Computed values

| formula | space group | theory | remark | enthalpy of formation [eV atom⁻¹] |
|---|---|---|---|---|
| lithium triniobate | P2₁/c | r2SCAN+rVV10 | - | -2.9 |
| Al₅Co₄Fe | P4/mmm | DFT (PBEsol) | - | -0.6 |
| TiZr₄N₅ | I4/m | HSE06 hybrid DFT | doubtful: it includes the strain energy of another functional's geometry | -1.8 |
| Hg₃SnSe₄ | I4̄2m | HSE06 hybrid DFT | - | -0.2 |